Calculated properties

- ClOY (No. 166), fluorine atom occupying an oxygen lattice site (F_O), sublattice concentration 1/8: r²SCAN+D3(BJ)-ATM net spin magnetization integrated over the cell 1 μB, maximum spin magnetic moment on a single atom 0.040 μB
- AsCa2I (No. 166), neutral calcium vacancy (V_Ca), 28-atom supercell: DFT (PBEsol) net spin magnetization integrated over the cell 2 μB, maximum spin magnetic moment on a single atom 0.331 μB
- zircon-type O4VY, dysprosium atom occupying an yttrium lattice site (Dy_Y), sublattice concentration 1/6: DFT (r2SCAN) net spin magnetization integrated over the cell 5 μB, maximum spin magnetic moment on a single atom 4.849 μB
- NaMgAsO4 (I-4), Si substituting for As, 1 in 5: MVS net spin magnetization integrated over the cell 1.002 μB, maximum spin magnetic moment on a single atom 0.209 μB
- GeSi (No. 146), neutral germanium vacancy (V_Ge) (site 3 of 4), 48-atom supercell: DFT (LDA) (remark: doubtful) net spin magnetization integrated over the cell 0.000 μB
- GeMg2O4 (No. 227), silver atom occupying a magnesium lattice site (Ag_Mg), sublattice concentration 1/16: r²SCAN+rVV10 net spin magnetization integrated over the cell 1 μB, maximum spin magnetic moment on a single atom 0.446 μB
- CsC2N5 (C2/c), Al substituting for C (2-fold site), 1 in 8: r²SCAN+rVV10 net spin magnetization integrated over the cell 1 μB, maximum spin magnetic moment on a single atom 0.652 μB
- KNaAl2Si2 (P4mm), neutral Al vacancy, 48-atom cell: mBEEF (remark: doubtful) net spin magnetization integrated over the cell 0.497 μB, maximum spin magnetic moment on a single atom 0.037 μB
- NaCaIrH6 (F-43m), neutral H interstitial, 72-atom cell: DFT (r2SCAN) (remark: doubtful) net spin magnetization integrated over the cell 0.179 μB, maximum spin magnetic moment on a single atom 0.009 μB
- MgMnC2O6 (R-3), S substituting for O, 1 in 18: DFT (PBEsol) net spin magnetization integrated over the cell 15 μB, maximum spin magnetic moment on a single atom 4.368 μB
- Li2HgBr4 (lithium mercury bromide) (No. 111), neutral bromine vacancy (V_Br), 28-atom supercell: DFT (r2SCAN) net spin magnetization integrated over the cell 1 μB, maximum spin magnetic moment on a single atom 0.323 μB
- AgCu2PS4 (Pmn21), Ni substituting for Ag, 1 in 4: DFT (PBEsol) net spin magnetization integrated over the cell 1 μB, maximum spin magnetic moment on a single atom 0.526 μB
- AlN (F-43m), Na substituting for Al, 1 in 27: TASK net spin magnetization integrated over the cell 1.996 μB, maximum spin magnetic moment on a single atom 0.305 μB
- double perovskite Ca2CoO6W, neutral oxygen vacancy (V_O) (site 1 of 3), 40-atom supercell: DFT (r2SCAN) net spin magnetization integrated over the cell 10 μB, maximum spin magnetic moment on a single atom 2.512 μB
- Cs2NaFeBr6 (cesium sodium iron bromide) (No. 139), neutral bromine vacancy (V_Br), 30-atom supercell: DFT (r2SCAN) (remark: not the ground state) net spin magnetization integrated over the cell 14 μB, maximum spin magnetic moment on a single atom 3.949 μB
- HgS7TeZn7 (No. 6), silver atom occupying a zinc lattice site (Ag_Zn) (site 7 of 7), sublattice concentration 1/14: DFT (LDA) (remark: doubtful) net spin magnetization integrated over the cell 0.076 μB, maximum spin magnetic moment on a single atom 0.019 μB
- SrZrO3 (strontium zirconium oxide) (No. 62), germanium atom occupying an oxygen lattice site (Ge_O) (site 1 of 2), sublattice concentration 1/24: DFT (PBEsol) net spin magnetization integrated over the cell 2 μB, maximum spin magnetic moment on a single atom 0.668 μB
- Rb2KInF6 (I4/m), Ge substituting for In, 1 in 4: DFT (r2SCAN) net spin magnetization integrated over the cell 1 μB, maximum spin magnetic moment on a single atom 0.303 μB
- BrCuHgSe (No. 51), antimony atom occupying a mercury lattice site (Sb_Hg) (site 2 of 2), sublattice concentration 1/8: DFT (PBEsol) (remark: doubtful) net spin magnetization integrated over the cell 0.351 μB, maximum spin magnetic moment on a single atom 0.054 μB
- CaCl2I2Rb2 (No. 139), neutral rubidium-on-calcium antisite (Rb_Ca), 35-atom supercell: DFT (PBEsol) net spin magnetization integrated over the cell 0.925 μB, maximum spin magnetic moment on a single atom 0.140 μB
- CuHgF5 (copper mercury fluoride) (No. 2), indium atom occupying a mercury lattice site (In_Hg), sublattice concentration 1/4: DFT (r2SCAN) net spin magnetization integrated over the cell 1 μB, maximum spin magnetic moment on a single atom 1.095 μB
- HgMnO3 (mercury manganese oxide) (No. 148), neutral interstitial hydrogen atom (H_i), 30-atom supercell: DFT (r2SCAN) net spin magnetization integrated over the cell 1 μB, maximum spin magnetic moment on a single atom 3.321 μB
- A-type O3Y2, tantalum atom occupying an yttrium lattice site (Ta_Y), sublattice concentration 1/18: DFT (LDA) net spin magnetization integrated over the cell 2 μB, maximum spin magnetic moment on a single atom 1.151 μB
- C3N3V2Zr4 (No. 156), cobalt atom occupying a vanadium lattice site (Co_V) (next to 6 N), sublattice concentration 1/6: hybrid DFT (HSE06) (remark: doubtful) net spin magnetization integrated over the cell 5.615 μB
- Li2TlAlSe4 (I-4), neutral Tl vacancy, 40-atom cell: mTASK net spin magnetization integrated over the cell 0.996 μB, maximum spin magnetic moment on a single atom 0.298 μB
- AlGa2N2P (No. 44), neutral aluminum vacancy (V_Al), 30-atom supercell: DFT (LDA) net spin magnetization integrated over the cell 1 μB, maximum spin magnetic moment on a single atom 0.346 μB
- BaTlAs (barium thallium arsenide) (No. 156), cadmium atom occupying a thallium lattice site (Cd_Tl), sublattice concentration 1/9: DFT (r2SCAN) net spin magnetization integrated over the cell 1 μB, maximum spin magnetic moment on a single atom 0.149 μB
- BC4CuN4 (No. 215), indium atom occupying a copper lattice site (In_Cu), sublattice concentration 1/4: PBEsol+U net spin magnetization integrated over the cell 1.998 μB
- CuF3 (copper fluoride) (No. 182), neutral fluorine vacancy (V_F), 24-atom supercell: PBE0 (remark: doubtful: the cells may be in different spin or electronic states, so their differences needn't come from the stated change) net spin magnetization integrated over the cell 1 μB
- Ba3SrRu4O12 (Pm), Na substituting for Ba (site 2 of 3), 1 in 6: DFT (PBEsol) (remark: doubtful) net spin magnetization integrated over the cell 13.11 μB
- Br2I2Zr (No. 2), vanadium atom occupying a zirconium lattice site, sublattice concentration 1/6: DFT (LDA) net spin magnetization integrated over the cell 0.999 μB, maximum spin magnetic moment on a single atom 1.066 μB
- In4SSe2Te (No. 6), germanium atom occupying an indium lattice site (Ge_In) (site 4 of 8), sublattice concentration 1/16: DFT (LDA) (remark: doubtful) net spin magnetization integrated over the cell 0.441 μB, maximum spin magnetic moment on a single atom 0.076 μB